Calculations on the (31$\bar{4}$0) 180° domain wall in wurtzite CuI (IDB* model, kink interval 3½ cells, step mechanism: kink motion, biaxial strain (in the plane perpendicular to the polarization axis): -3%) with r2SCAN+rVV10 yield a mean bond distance around Cu atoms in the domain interior of 2.562 Å, a mean Cu bond length at the domain wall of 2.588 Å and an average Cu bond length at the saddle point of domain-wall motion of 2.582 Å.
With transition-state theory on r2SCAN+rVV10, we obtain for the reaction Ru(EtCp)(dmpd) → C14H19Ru* + H* (by C-H scission; Ru(EtCp)(dmpd) = (2,4-dimethylpentadienyl)(ethylcyclopentadienyl)ruthenium) at a full inhibitor layer of bis(dimethylamino)dimethylsilane (bound by SiMe2(NMe2)2 → SiC6H17N2* + ½ H2; 1.9 per nm²) on bare Ru(0001) (1.57 nm² cell, gas at 10 Pa) (remark: not checked against measurements; an unconfirmed saddle; assumes that the H is carried off; the inhibitors move aside, over an unknown barrier; with estimated vibrations) a log10 of net reaction events per site per second at 150 °C, disregarding competing reactions of -2.7, a log10 of net reaction events per site per second at 250 °C, disregarding competing reactions of -2.4 and a log10 of net reaction events per site per second at 350 °C, disregarding competing reactions of -2.2.